Computed values

| crystal | symmetry | system | method | remark | result | observed |
|---|---|---|---|---|---|---|
| FeRh | - | (110) film, about 11 Å thick, with Mg for the outermost Fe | PBE | - | electron spin polarization in an energy window around EF -38.47 %; maximum spin magnetic moment on a single atom 3.205 μ_B | - |
| tetrataenite (FeNi) | - | (110) face, film thickness 10.5 Å | PBEsol | doubtful | electron spin polarization in an energy window around EF -60.62 % | - |
| aluminum | - | (311) film, t ≈ 11 Å, outermost Al atoms replaced with Ti | RPBE | - | electron spin polarization in an energy window around EF 34.18 %; maximum spin magnetic moment on a single atom 0.962 μ_B | - |
| iron (001) | Im-3m, #229 | film thickness 13.8 Å | LDA | doubtful | electron spin polarization in an energy window around EF 3.27 % | - |
| iron(II,III) oxide | Fd-3m, #227 | substitutional nickel impurity at the iron site (4-fold site), on 1 of 12 sublattice sites | PBEsol | not the ground state | electron spin polarization in an energy window around EF -90.21 %; total spin moment ms of the cell 22 μ_B; maximum spin magnetic moment on a single atom 3.374 μ_B | - |
| GaCo3Fe2 (110) | P4/mmm, #123 | film thickness 6.0 Å | PBEsol | - | electron spin polarization in an energy window around EF -47.63 %; maximum spin magnetic moment on a single atom 2.772 μ_B | - |
| Fe2Co3 | I4/mmm | (001) surface, 7.1 Å film | PBE | - | electron spin polarization in an energy window around EF -58.01 %; maximum spin magnetic moment on a single atom 2.636 μ_B | - |
| Fe2Cr3 | C2/m, #12 | - | LDA | - | electron spin polarization in an energy window around EF 14.08 %; maximum spin magnetic moment on a single atom 1.445 μ_B | - |
| AgNi | P-6m2, #187 | - | r²SCAN | - | electron spin polarization in an energy window around EF -62.07 % | - |
| CuNi3 | Pm-3m | (111) surface, 6.0 Å film | r²SCAN | - | electron spin polarization in an energy window around EF -74.07 %; maximum spin magnetic moment on a single atom 0.792 μ_B | - |
| NiO | I4/mmm | under +2.4% of biaxial strain in the (001) plane | PBE | not the ground state | electron spin polarization in an energy window around EF -16.91 %; maximum spin magnetic moment on a single atom 1.451 μ_B | unstrained NiO (Fm-3m): ordered moment 1.8 μB (for Ni, neutron diffraction) |
| HgFeAl4S8 | F-43m | neutral S vacancy (next to 3 Al and 1 Fe), 28-atom cell | PBEsol | - | electron spin polarization in an energy window around EF -91.10 %; total spin moment ms of the cell 6.039 μ_B; maximum spin magnetic moment on a single atom 2.756 μ_B | - |
| VZrHfN3 | P3m1, #156 | substitutional tungsten impurity at the zirconium site, on 1 of 4 sublattice sites | vdW-DF-cx | - | electron spin polarization in an energy window around EF -1.46 %; total spin moment ms of the cell 0.294 μ_B; maximum spin magnetic moment on a single atom 0.332 μ_B | - |
| LiFeAs | P4/nmm | (100) surface, 5.7 Å film | PBE | - | electron spin polarization in an energy window around EF -23.79 %; maximum spin magnetic moment on a single atom 1.827 μ_B | - |
| Cr2Ti3N5 | C2/m, #12 | - | LAK | - | electron spin polarization in an energy window around EF -13.30 %; maximum spin magnetic moment on a single atom 2.505 μ_B | - |
| tetrairon nitride | Pm-3m, #221 | substitutional oxygen impurity at the nitrogen site, O doping level: 25% | PBEsol | doubtful | electron spin polarization in an energy window around EF -44.70 % | - |